Calculations on BiO3Rb in Pm-3m, No. 221 with r²SCAN, from the Fermi surface yield an average plasma frequency ωp of 2.52 eV.

Calculations on Be6Cu6Zn in I4/mmm, No. 139 with r²SCAN, from the Fermi surface yield an average plasma frequency ωp of 8.32 eV.

With r²SCAN, from the Fermi surface, we obtain for Cu3OTi3 in Fd-3m, No. 227 an average plasma frequency ωp of 2.63 eV.

Calculations on SnNb2O5F in Pmm2 with r²SCAN, from the Fermi surface yield an average plasma frequency ωp of 2.69 eV.

Calculations on AsPd4Sn in Pnma, No. 62 with r²SCAN, from the Fermi surface yield an average plasma frequency ωp of 3.64 eV.

Calculations on B2V3 in P4/mbm, No. 127 with r²SCAN, from the Fermi surface yield an average plasma frequency ωp of 4.01 eV.

Calculations on N2NbTa in P-6, No. 174 with r²SCAN, from the Fermi surface yield an average plasma frequency ωp of 2.84 eV.

With r²SCAN, from the Fermi surface, we obtain for NbS2 (niobium(IV) sulfide) in R-3m, No. 166 an average plasma frequency ωp of 4.42 eV.